Calculated properties

| Crystal | Symmetry | Case | Theory | Refractive index at 1550 nm on HSE06's bands | Birefringence at 1550 nm on HSE06's bands |
|---|---|---|---|---|---|
| Cu2BiSbS4 | Pmn21 | wavelength: 1550 | DFT-HSE06 | 3.25 | 0.089 |